| compound | symmetry | theory | result |
|---|---|---|---|
| Ir2GaSn2 | P63/mmc | r²SCAN | net magnetization 0.00 μB/atom |
| Ag₄Mg₃ | I4/mmm | r²SCAN | computed band-gap energy 0.00 eV |